Bi2Si2O7 in C2/m, electrons in the conduction band / HSE06 with spin–orbit coupling / S at carrier concentration 1e+18 cm⁻³ and T = 600 K -560 μV K⁻¹ / S at carrier concentration 1e+19 cm⁻³ and T = 600 K -363 μV K⁻¹ / S at carrier concentration 1e+20 cm⁻³ and T = 600 K -178 μV K⁻¹ / S at carrier concentration 1e+21 cm⁻³ and T = 600 K -54 μV K⁻¹